Simulation summary

crystal	space group	system	method	result
intermetallic MnBe3(20-21)	No. 194	-	DFT (r2SCAN)	E_vac − EF 4.63 eV
barium lutetium palladium oxide (BaLu2PdO5)	No. 62	-	DFT (r2SCAN)	theoretical density 8.99 g/cm3; cohesive energy (E_coh) 6.13 eV atom⁻¹
holmium ruthenium boride (HoRu3B2)	No. 191	-	DFT-PBEsol	ρ(300 K) 34.6 μΩ cm
TlTaW2Te6	P-62m	-	r2SCAN+rVV10	net magnetic moment μ 0.00 Bohr magnetons per atom
HgSi2O5	No. 14	-	r2SCANh	calculated minimum direct energy gap 5.20 eV; calculated band gap with SOC 4.77 eV; theoretical density 4.78 g/cm3; E_compound − E_competing phases 36 meV/atom
CdSb2Se2S2	No. 166	-	r2SCAN+rVV10	net magnetic moment μ 0.00 Bohr magnetons per atom
intermetallic Li16Cu5Al11	No. 115	-	DFT (r2SCAN)	difference in reflectivity between polarization directions at a wavelength of 633 nm 21 points; a* − b* 45
Ti3TaFe2NiIrAs4	No. 3	-	hybrid DFT (HSE06)	calculated minimum direct energy gap 1.70 eV
intermetallic OsGaAl	No. 151	-	HSEsol	atomic volume 13.6 Å3/atom
barium magnesium zinc phosphide (BaMgZnP2)	No. 156	-	r2SCAN+rVV10	theoretical density 4.12 g/cm3; E_compound − E_competing phases 30 meV/atom; cohesive energy (E_coh) 3.53 eV atom⁻¹
V2SiSe4	No. 62	-	DFT (r2SCAN)	bulk modulus B 61 GPa
Mg2OSe	No. 59	-	DFT (r2SCAN)	bulk modulus B 90 GPa
Mg2Hg2Te3I2	P-4m2	-	r2SCAN+rVV10	enthalpy of formation -0.67 eV atom⁻¹
Ca4ZrIr	P4/nmm	wavelength: 633, thickness: 10	DFT-PBEsol	smallest principal plasma frequency ħω_p 1.69 eV; second-highest principal plasma energy divided by the highest 1; R(633 nm) 55 %; plasmonic quality factor −ε1/ε2 at 633 nm 0.66; perceptual lightness L* 73; redness (a*) 4
Sc(OCN)(OH)2	No. 46	-	hybrid DFT (HSE06)	net magnetic moment μ 0.00 Bohr magnetons per atom
intermetallic Mo3Re2Tc3	No. 155	-	linear response in r2SCAN	electron-phonon coupling strength 1.25